compound; symmetry; case; functional; result
rhombohedral CaBi2Se4; R-3m, rhombohedral; evaluated at temperature T = 300 K; r2SCAN+rVV10; "a-axis phonon thermal conductivity κ_ph 3.1 W/(m K); LTC along the b-axis 3.1 W/(m K); c-axis phonon thermal conductivity k_ph 0.92 W/(m K)"
monoclinic GaAl2P3; Cc, monoclinic; evaluated at temperature T = 600 K; r2SCAN; "cutoff frequency for 50% of the phonon heat transport 61 cm-1; cutoff frequency for 90% of the phonon heat transport 168 cm-1"
tetragonal Ta5Ge3; I4/mcm, tetragonal; -; r2SCAN; "pressure derivative of the highest mode frequency 2.2 cm-1/GPa; Grueneisen coefficient of the highest-lying vibrational mode 1.55; minimum phonon Gruneisen parameter with a low-frequency cutoff of 50 cm-1 1.4; incompressibility 214 GPa"
CuAlCr4Se8; F-43m; -; r2SCAN; "phonon free energy F_ph(50 K) 34 meV per atom; phonon free energy F_ph(100 K) 31 meV per atom; phonon free energy F_ph(200 K) 15 meV per atom; phonon free energy F_ph(298 K) -12 meV per atom; phonon free energy F_ph(600 K) -138 meV per atom; phonon free energy F_ph(1000 K) -364 meV per atom"
antiperovskite Sc3InN; -; Sc 2p XPS peak, reference: scandium, in space group 194; r2SCAN; "Fermi-referenced E_B 398.64 eV; core-level shift 0.34 eV; initial-state component of the XPS chemical shift 0.22 eV; screening contribution to ΔE_B 0.12 eV"
orthorhombic ordered Ba1.5Ca0.5Sn; Ibam, orthorhombic; -; r2SCAN; "rms displacement of Ba along the a axis at 298 K 0.161 Å; rms vibrational amplitude of Ba in the b direction at 298 K 0.135 Å; root-mean-square displacement of barium along the c axis at 298 K 0.152 Å; rms displacement of Ca along the a axis at 298 K 0.128 Å; rms vibrational amplitude of Ca in the b direction at 298 K 0.127 Å; root-mean-square displacement of calcium along the c axis at 298 K 0.118 Å"
rhombohedral CaTi(BO3)2; R-3, rhombohedral; evaluated at temperature T = 600 K; r2SCAN; "ω at 50% κ_ph accumulation (100 nm grains) 117 cm-1; ω at 90% κ_ph accumulation (100 nm grains) 314 cm-1"
rhombohedral Ni5O8; R-3m, rhombohedral; evaluated at temperature T = 300 K; r2SCAN+U; "cutoff frequency for 50% of the phonon heat transport 98 cm-1; cutoff frequency for 90% of the phonon heat transport 250 cm-1"